Within r2SCAN+rVV10, the point defect C(Se) in PbSe2 (I4/mcm) (x_C = 6.25%) is found to have a net spin moment of the cell of 1.926 μB and a largest spin moment on one atom of 0.558 μB. Within GGA-PBEsol, the neutral point defect V(O) (site 3 of 6) in K2Cu3Se4O12 (P-1) (42-atom simulation cell) is found to have a net spin moment of the cell of 4 μB and a largest spin moment on one atom of 0.557 μB. Within GGA-PBEsol, Ca substituting for Rb in RbTe (Pbam) (1 in 16) (remark: doubtful: the moment doesn't fit the electron count, so bands are partly filled on this k-mesh) is found to have a net spin moment of the cell of 0.752 μB and a largest spin moment on one atom of 0.107 μB. The point defect Pb(Nb) in ferroelectric LiNbO3 (1 in every 8 substituted) was studied in r²SCAN, where its net spin moment of the cell equals 1 μB and its largest spin moment on one atom equals 0.179 μB. Within DFT-LDA, the neutral point defect V(In) (site 1 of 2) in In2Al4N5As (P3m1) (48-atom simulation cell) (remark: doubtful) is found to have a net spin moment of the cell of 0.000 μB and a largest spin moment on one atom of 0.000 μB. Within GGA-PBEsol, the point defect Cd(Ga) (next to 1 In, 1 S and 2 Se) in a sheet of In3GaSe3S (1 in every 4 substituted) is found to have a net spin moment of the cell of 1 μB and a largest spin moment on one atom of 0.101 μB. Mg8O2AsS5 (Cm) (far pair) was studied in r²SCAN, where its net spin moment of the cell equals 2 μB, its largest spin moment on one atom equals 0.465 μB and its interaction energy of the pair (negative for attraction) equals 0.069 eV. The point defect Ge(Al) in Fe3Al (Fm-3m) (1 in every 8 substituted) was studied in GGA-PBEsol (remark: doubtful), where its net spin moment of the cell equals 45.65 μB. The neutral point defect Sn(S) (site 3 of 3) in Zr2Sn2S3Se5 (P3m1) (36-atom simulation cell) was studied in AK13 (remark: doubtful: the moment doesn't fit the electron count, so bands are partly filled on this k-mesh), where its net spin moment of the cell equals 3.806 μB and its largest spin moment on one atom equals 0.769 μB. Within WC, Cd substituting for Ga (site 2 of 2) in InGa4Te7 (Pmn21) (1 in 8) is found to have a net spin moment of the cell of 1 μB and a largest spin moment on one atom of 0.158 μB. The neutral point defect V(As) (site 4 of 4) in ordered AlAs0.8Sb0.2 (Cm) (50-atom simulation cell) was studied in r²SCAN, where its net spin moment of the cell equals 1 μB and its largest spin moment on one atom equals 0.132 μB. A neutral H interstitial in RbYIn2Cl6 (R3) (30-atom cell) was studied in r²SCAN, where its net spin moment of the cell equals 1 μB and its largest spin moment on one atom equals 0.263 μB. Ga substituting for Sn (site 2 of 2) in MgGeSn2O6 (R3) (1 in 8) was studied in PBEsol+SOC, where its net spin moment of the cell equals 0.999 μB, its largest spin moment on one atom equals 0.279 μB and its largest orbital moment on one atom, in size equals 0.000 μB. The point defect Ga(Ge) in Sr3HfGe2O9 (P-3m1) (1 in every 6 substituted) was studied in GGA-PBEsol (remark: doubtful: the moment doesn't fit the electron count, so bands are partly filled on this k-mesh), where its net spin moment of the cell equals 0.855 μB and its largest spin moment on one atom equals 0.046 μB. The point defect In(W) in triclinic CuWO4 (1 in every 4 substituted) was studied in r²SCAN (remark: not the ground state), where its net spin moment of the cell equals 3 μB and its largest spin moment on one atom equals 1.012 μB. The neutral point defect V(Hg) (site 1 of 2) in Hg2Zn5S6Te (R3m) (42-atom simulation cell) was studied in DFT-LDA (remark: doubtful: the moment doesn't fit the electron count, so bands are partly filled on this k-mesh), where its net spin moment of the cell equals 0.573 μB and its largest spin moment on one atom equals 0.088 μB.